- Cd5ZnS4Se2 in No. 8, neutral vacancy on the Cd sublattice (VCd) (site 2 of 5), 24-atom cell: DFT (PBEsol) (remark: doubtful: the moment doesn't fit the electron count, so bands are partly filled on this k-mesh) net spin magnetic moment per cell 0.726 μ_B, largest local magnetic moment (spin contribution) 0.146 μ_B
- K2TeSe3 in P21/c, Sb substituting for Se (site 3 of 3), 1 in 12: DFT (PBEsol) (remark: doubtful) net spin magnetic moment per cell 0.331 μ_B, largest local magnetic moment (spin contribution) 0.052 μ_B
- CsCl-type MnPd, substitutional Re on the Mn site (ReMn), 1 in 16: MGGAC (remark: doubtful) net spin magnetic moment per cell 1.157 μ_B
- lithium tetraborate in No. 110, substitutional As on the O site (AsO) (site 3 of 4), 1 in 28: r2SCAN+rVV10 net spin magnetic moment per cell 1 μ_B, largest local magnetic moment (spin contribution) 0.254 μ_B
- KBiO2 in No. 15, substitutional Sn on the Bi site (SnBi), 1 in 8: r2SCAN+rVV10 net spin magnetic moment per cell 1 μ_B, largest local magnetic moment (spin contribution) 0.128 μ_B
- Cu2As2ClF9 in No. 1, far pair: LDA+U (remark: not the ground state) net spin magnetic moment per cell 4 μ_B, largest local magnetic moment (spin contribution) 0.767 μ_B
- CaZnO2 in Pnma, Ag substituting for Ca, 1 in 8: EV93 net spin magnetic moment per cell 0.992 μ_B, largest local magnetic moment (spin contribution) 0.312 μ_B
- Co4NiVS8 in R3m, neutral Ni-on-S antisite (next to 4 Co), 28-atom cell: hybrid DFT (HSE06) net spin magnetic moment per cell 6 μ_B, largest local magnetic moment (spin contribution) 2.308 μ_B
- MoOBr4 in No. 79, neutral vacancy on the Br sublattice (VBr), 30-atom cell: rVV10 (remark: doubtful: the moment doesn't fit the electron count, so bands are partly filled on this k-mesh) net spin magnetic moment per cell 0.778 μ_B, largest local magnetic moment (spin contribution) 0.195 μ_B
- antifluorite lithium oxide, substitutional Sc on the Li site (ScLi), 1 in 32: PBEsol+SOC net spin magnetic moment per cell 1.998 μ_B, largest local magnetic moment (spin contribution) 0.584 μ_B, max. abs. orbital moment on a single atom 0.002 μ_B
- MnHgC4N4Se4 in No. 1, substitutional P on the Se site (PSe), 1 in 8: r2SCAN+rVV10 (remark: doubtful: the run may have ended in a false, metastable or unconverged electronic or spin state) net spin magnetic moment per cell 11 μ_B
- CoSnF6 in R-3, Fe substituting for Co, 1 in 4: r2SCAN+rVV10 net spin magnetic moment per cell 13 μ_B, largest local magnetic moment (spin contribution) 3.639 μ_B
- Sc5GaN6 in Pmmm, C substituting for N (site 2 of 4), 1 in 24: DFT (r2SCAN) (remark: doubtful) net spin magnetic moment per cell 0.435 μ_B, largest local magnetic moment (spin contribution) 0.144 μ_B
- ilmenite-type calcium stannate, substitutional Gd on the Ca site (GdCa), 25% Gd: r2SCAN+SOC (remark: doubtful) net spin magnetic moment per cell 6.978 μ_B, largest local magnetic moment (spin contribution) 6.720 μ_B, max. abs. orbital moment on a single atom 0.016 μ_B
- MnFePdNi in No. 8, neutral vacancy on the Pd sublattice (VPd), 32-atom cell: DFT (PBEsol) (remark: doubtful) net spin magnetic moment per cell 2.712 μ_B
- Fe2CoNi in No. 8, neutral Fe-on-Ni antisite defect (FeNi), 36-atom cell: DFT (r2SCAN) (remark: doubtful: two programs disagree under PBEsol) net spin magnetic moment per cell 74.75 μ_B